DFT results

AlN (aluminum nitride), complex formed by substitutional Zr on the Al site and substitutional Ti on the Al site, charge 0, spin 1, about Cs symmetry, nucleus: Al with 4 N at 1.83 to 1.90 Å, 3.23 Å from the atom with the most spin, mean of 2 alike; DFT-HSE06 (remark: the ground state is unsure; the isotropic part lacks core polarization); principal ²⁷Al hyperfine coupling of smallest magnitude: 13.7 MHz; principal ²⁷Al hyperfine coupling of second-largest magnitude: 14.1 MHz; largest-magnitude principal component of A(²⁷Al): 17.2 MHz
α-alumina in R-3c, complex formed by substitutional Si on the Al site and substitutional C on the O site, charge +1, spin 1, about C1 symmetry, nucleus: Al with 5 O at 1.83 to 2.03 Å and 1 C at 2.14 Å, 2.14 Å from the atom with the most spin; DFT-HSE06 (remark: the isotropic part lacks core polarization); principal ²⁷Al hyperfine coupling of smallest magnitude: 12.3 MHz; principal ²⁷Al hyperfine coupling of second-largest magnitude: 12.5 MHz; largest-magnitude principal component of A(²⁷Al): 24.6 MHz